First-principles data

compound & case & theory & remark & log10 of the net rate per site in s⁻¹ at 150 °C, ignoring competing reactions & log10 of the net rate per site in s⁻¹ at 250 °C, ignoring competing reactions & log10 of the net rate per site in s⁻¹ at 350 °C, ignoring competing reactions & log10 of the net rate per site in s⁻¹ at 450 °C, ignoring competing reactions \\
\hline
bare amorphous HfO2 & reaction Ru(PhEt)(Et-chd) → Ru(PhEt)* + Et-chd (Ru(PhEt)(Et-chd) = (1-ethyl-1,4-cyclohexadiene)(ethylbenzene)ruthenium), 1.19 nm² cell, gas at 10 Pa & transition-state theory on optB88-vdW//r2SCAN+rVV10 & r2SCAN+rVV10 missed its lab check on sticking probabilities; a lower path may exist; crowded by its periodic images; one patch of a glass that a learned potential made & -2.1 & 1.1 & 1.9 & 1.8 \\